r2SCAN meta-GGA predicts that interstitial La at the perfect screw dislocation in cubic Si (space group Fd-3m) (Burgers vector 1/2⟨110⟩, line along ⟨110⟩, core structure: glide set, reconstructed with a double period, one defect per 15.4 Å of line) (remark: not checked against measurements) has an ε(+1/0) − E_VBM,bulk at the core of 0.42 eV, a charge transition level ε(+1/0) in the bulk, relative to the VBM of 0.43 eV and a charge transition level ε(0/-1) in the bulk, relative to the VBM of 0.70 eV.